Computed values

compound & symmetry & system & theory & remark & result \\
\hline
Pt$_3$Al & I4/mcm & substitutional manganese impurity at the aluminum site, 1 in 8 & r²SCAN & - & energy of substitution 1.31 eV \\
NbW$_2$MoSe$_8$ & Cm & neutral antisite niobium on the tungsten sublattice (site 2 of 2), 24-atom cell, from the pure elements & rVV10 & - & formation energy -0.96 eV \\
LaY$_4$ & R-3m & - & MACE-MPA-0 (machine-learned potential) & - & wavenumber of the lowest-lying optical phonon at the Brillouin zone centre (negative if imaginary) 36.94 cm⁻¹ \\
ScAlO3 & P21/m & - & HSE12s & - & calculated E$_g$ 7.12 eV \\
SrPtIn & - & (001) film, about 14 Å thick (on the ordered crystal's own axes) & HSE06 & - & calculated E$_g$ 0.00 eV \\
Ge8S3Se4Te & Pm & neutral Ge vacancy (site 4 of 8), 32-atom cell, from the pure elements & rVV10 & - & formation energy 1.25 eV \\
Ga$_2$Al$_2$P$_3$Sb & P3m1 & substitutional germanium impurity at the aluminum site (next to 3 P and 1 Sb), 25% Ge & SOGGA & - & calculated energy gap between occupied and unoccupied states 0.000 eV \\
Y$_4$IrAg$_3$(110) surface & P4/mmm & 9.9 Å film & PBEsol & - & E$_{surf}$ 1.09 J m⁻² \\
La$_4$PdZn(101) surface & P4/mcc & 4.7 Å film & PBEsol & - & ⟨d$_{NN}$⟩ 2.908 Å; slab thickness between the outermost nuclei 3.130 Å; minimum atomic pair distance r$_{min}$ 2.767 Å \\
WCo$_2$Ni & - & (100) film, about 9 Å thick ({110} on the underlying tetragonal axes), with Pt for the outermost Co & r²SCAN & - & density of electronic states g(E) within roughly 0.2 eV on either side of the Fermi level 1.050 states/eV per atom \\
MoSn$_5$ & I4/mcm & - & r²SCAN & - & density of electronic states g(E) within roughly 0.4 eV on either side of the Fermi level 0.244 states/eV per atom \\
monoclinic In$_2$Ge$_2$O$_7$ & - & substitutional yttrium impurity at the indium site, 1 in 6 & LDA & doubtful: it includes the strain energy of another functional's geometry & energy of substitution -5.63 eV \\